compound; space group; method; volume per atom [Å^3/atom]
langasite-type Sr₃Al₃Si₂NbO₁₄; -; r²SCAN; 12.8
GaAl₂Ir₃Sr₃Ba₃; Cm; SG4; 33.8
Nb₂Ta₄C₅; C2/m; r²SCAN; 12.0
Al₂Ga₂Rh₃; R-3m; r²SCAN; 14.7
GaAlHgSe₂Te₂; C2; PET-OMAD-S (machine-learned potential); 28.5
Ni₂Co₃Ru₂; Cm; MACE-MPA-0 (machine-learned potential); 11.9
Si₃GeS₈; I-42m; r2SCAN+D3(BJ); 21.1
Y4ZnGa3; Imm2; r2SCAN+rVV10; 23.6